First-principles data

NbMo3O11 (Cm), temperature: 1200 by PET-MAD, by heating in classical dynamics => temperature of the first symmetry change of the time-averaged structure in molecular dynamics with a universal interatomic potential 562 K
NaFeBr4 (P212121), temperature: 800 by PET-OMat, by heating in classical dynamics => temperature of the first symmetry change of the time-averaged structure in molecular dynamics with a universal interatomic potential 125 K